r2SCAN+rVV10 gives a substrate-free HfO2 film with a thickness of 4 cation layers, cut parallel to the (001) plane of the polar Pca21 crystal (polar along c, each face carrying 2 H2O per 26 Å² cell, with 1 H⁺ fewer on the positive face and 1 more on the negative face) (remark: not checked against measurements) a mean cation Bader charge in cation layer 1 (counted from the polarization's positive face) of 2.66 e, a mean cation Bader charge in cation layer 2 (counted from the polarization's positive face) of 2.66 e, a mean cation Bader charge in cation layer 3 (counted from the polarization's positive face) of 2.66 e and a mean cation Bader charge in cation layer 4 (counted from the polarization's positive face) of 2.67 e.
r2SCAN+rVV10 predicts that a substrate-free ZrO2 film with a thickness of 8 cation layers, cut parallel to the (010) plane of the polar Pca21 crystal (polar c axis, 2 O replaced with F (2 F per O) on each face of a 27 Å² surface cell) (remark: not checked against measurements) has a mean cation Bader charge in cation layer 1 (counted from the surface, mean of both faces) of 2.78 e, a mean cation Bader charge in cation layer 2 (counted from the surface, mean of both faces) of 2.69 e, a mean cation Bader charge in cation layer 3 (counted from the surface, mean of both faces) of 2.68 e and a mean cation Bader charge in cation layer 4 (counted from the surface, mean of both faces) of 2.68 e.
r2SCAN+rVV10 predicts that a substrate-free Hf0.5Zr0.5O2 film with a thickness of 16 cation layers, cut parallel to the (110) plane of the polar Pca21 crystal (adsorbate-free, polar along c, Hf and Zr ordered in alternate layers) (remark: not checked against measurements) has a mean cation Bader charge in cation layer 1 (counted from the surface, mean of both faces) of 2.59 e, a mean cation Bader charge in cation layer 2 (counted from the surface, mean of both faces) of 2.66 e, a mean cation Bader charge in cation layer 3 (counted from the surface, mean of both faces) of 2.67 e, a mean cation Bader charge in cation layer 4 (counted from the surface, mean of both faces) of 2.67 e, a mean cation Bader charge in cation layer 5 (counted from the surface, mean of both faces) of 2.67 e and a mean cation Bader charge in cation layer 6 (counted from the surface, mean of both faces) of 2.67 e.